Simulation summary

According to r²SCAN+rVV10, AuIrSe4 (space group P2/m) has a formation energy of -0.29 eV per atom. At the r2SCAN level, Cu$_4$BaS$_4$(11$\bar{2}$2) (space group P$\bar{3}$m1, No. 164) shows a surface energy of 0.11 J/m². According to G₀W₀@r²SCAN, Te2O5 (space group P21) has a calculated band gap by G0W0 of 3.94 eV. According to r²SCAN+rVV10, Ag8Hg3Ge4RuTe8S8 (space group C2) has a net magnetic moment of 0.00 μB per atom. At the r2SCAN level, SrGa$_2$O$_7$B$_2$ (space group R$\bar{3}$c, No. 167) shows a density of 3.41 g/cm³, an energy above competing phases of 45 meV/atom and a cohesive energy of 5.84 eV/atom. At the r²SCAN+rVV10 level, MgY$_3$O (space group Pm$\bar{3}$m, No. 221) shows a density of 4.55 g/cm³, an energy above competing phases of 16 meV/atom, a cohesive energy of 4.87 eV/atom and a states at Fermi level of 0.45 per eV per atom. According to r2SCAN, ZnCo$_2$Si (space group P4/mmm, No. 123) has a shear modulus of 107 GPa and a Young's modulus of 273 GPa. According to RPBE, half-Heusler PdMgSb has an adsorption energy of O by RPBE of 0.32 eV, an adsorption energy of CO by RPBE of -0.74 eV and an adsorption energy of O less that of CO by RPBE of 1.058 eV.